Simulation summary

gaseous Ho(C5H4SiMe3)3 (C5H4SiMe3 has SMILES C[Si](C)(C)c1cc[cH-]c1) (from the crystal with space group Pbca, 8 formula units per primitive cell) was studied in rev-vdW-DF2, where its dipole moment magnitude equals 0.30 D and its average length of the Ho–C bonds equals 2.676 angstrom.

Within ωB97X-D3(BJ), gaseous Mo(OH)Cl4F is found to have a magnitude of the dipole moment of 2.82 D.

Within ωB97X-D3(BJ), gaseous TaH2(CH3CH2O)Cp2 is found to have a magnitude of the dipole moment of 2.60 D.

Within ωB97X-D3(BJ), gaseous Ti(SiF2I)I3 is found to have a magnitude of the dipole moment of 2.72 D.

gaseous TeCl(NHtBu) (name: (tert-butylamido)chlorotellurium) was studied in ωB97M-V without VV10//ωB97X-D3(BJ), where its permanent electric dipole moment equals 2.72 D.

gaseous RuH3I(PF3)3 was studied in ωB97X-D3(BJ) (remark: a species has a lower, rearranged form), where its magnitude of the dipole moment equals 3.11 D.

gaseous NbH4Cl was studied in ωB97X-D3(BJ), where its magnitude of the dipole moment equals 0.90 D.

gaseous AsMe2(NiPr2) (name: (diisopropylamino)dimethylarsine) was studied in ωB97M-V without VV10//ωB97X-D3(BJ), where its permanent electric dipole moment equals 0.87 D.

Within ωB97X-D3(BJ), gaseous Ru(CH2CHCHCH2)(SiH2Cl)Cl(CO)2 is found to have a magnitude of the dipole moment of 6.41 D.

Within ωB97X-D3(BJ), gaseous SiCl(CH3)2(OCH2CH3) is found to have a magnitude of the dipole moment of 1.88 D.

gaseous Al(GeH2CH3)(CH3)Cl was studied in ωB97X-D3(BJ), where its magnitude of the dipole moment equals 1.28 D.

gaseous Ga((CH3)3CNH)F2 was studied in ωB97X-D3(BJ), where its magnitude of the dipole moment equals 3.81 D.

Within ωB97X-D3(BJ), gaseous SiH(CH3)2(SCH3) is found to have a magnitude of the dipole moment of 1.50 D.

gaseous Mo(NH2)4 was studied in ωB97X-D3(BJ), where its magnitude of the dipole moment equals 0.00 D.

Within ωB97M-V without VV10//ωB97X-D3(BJ), gaseous ScH(NEtMe)2 (name: bis(ethylmethylamido)hydridoscandium) is found to have a permanent electric dipole moment of 1.91 D.

gaseous Zr(CH3)3Cl was studied in ωB97X-D3(BJ), where its magnitude of the dipole moment equals 1.92 D.

gaseous WO(CH3O)4 was studied in ωB97X-D3(BJ), where its magnitude of the dipole moment equals 0.36 D.

Within ωB97X-D3(BJ), gaseous RhF(CO)2 is found to have a magnitude of the dipole moment of 3.15 D.

Within ωB97M-V without VV10//ωB97X-D3(BJ), gaseous SePh2 (name: diphenylselenium) is found to have a permanent electric dipole moment of 1.45 D.

Within ωB97X-D3(BJ), gaseous W(CH3)6 is found to have a magnitude of the dipole moment of 1.19 D.

gaseous doublet CoH(CH3O)Cl2 was studied in ωB97X-D3(BJ) (remark: a species has a lower, rearranged form; a species is a high-lying doublet, not what would really form), where its magnitude of the dipole moment equals 3.22 D.

Within ωB97X-D3(BJ), gaseous Hf(CH3C(O)O)Cl3 is found to have a magnitude of the dipole moment of 4.79 D.

Within ωB97X-D3(BJ), gaseous triplet CuH(SiH3)Cp (remark: a species has a lower, rearranged form; a species is a high-lying triplet, not what would really form) is found to have a magnitude of the dipole moment of 3.84 D.

gaseous quartet Rh(PH2)F5 was studied in ωB97X-D3(BJ) (remark: a species has a lower, rearranged form; a species is a high-lying quartet, not what would really form), where its magnitude of the dipole moment equals 7.14 D.

Within ωB97X-D3(BJ), gaseous W(OH)Br4 is found to have a magnitude of the dipole moment of 1.59 D.

Within rev-vdW-DF2, gaseous Co2(C8H17N2)4 (C8H17N2 has SMILES CC[N-]C(C)=NC(C)(C)C) (from the crystal with space group P21/c, 4 formula units per primitive cell) is found to have a dipole moment magnitude of 1.40 D and an average length of the Co–N bonds of 2.068 angstrom.

gaseous Rh(acac)Cl2 (acac: acetylacetonate) was studied in ωB97X-D3(BJ), where its magnitude of the dipole moment equals 7.55 D.

Within ωB97M-V without VV10//ωB97X-D3(BJ), gaseous ScCp2Br (name: bromobis(cyclopentadienyl)scandium) is found to have a permanent electric dipole moment of 3.92 D.

gaseous Na3(C7H18NSi)3 (C7H18NSi has SMILES CC(C)(C)[N-][Si](C)(C)C) (derived from the crystal (space group P-1, 2 formula units per primitive cell), ordered approximation to a disordered crystal) was studied in rev-vdW-DF2, where its dipole moment magnitude equals 0.57 D, its average length of the Na–N bonds equals 2.357 angstrom and its average Na-Na separation across bridges equals 3.495 angstrom.

Within ωB97X-D3(BJ), gaseous Ru(CH2CHCHCH2)(C2H5)I(CO)2 is found to have a magnitude of the dipole moment of 5.78 D.

gaseous W(CH3)5F was studied in ωB97X-D3(BJ), where its magnitude of the dipole moment equals 1.19 D.

gaseous RuCl3I was studied in ωB97X-D3(BJ) (remark: a ground state's spin is unsure), where its magnitude of the dipole moment equals 0.63 D.